First-principles data

Compound, Space group, Case, Functional, Result
orthorhombic Fe4Pt3Mn, Pmmm, -, PBEsol+DMFT, largest lasting magnetic moment of any d shell in the paramagnetic regime 3.297 μ_B; largest unscreened (instantaneous) d-shell local moment 3.532 μ_B
AgCuAu3Sn3, P3m1, "+3% biaxial strain in the (10-10) plane, other dimensions held", PBEsol, calculated band gap 0.00 eV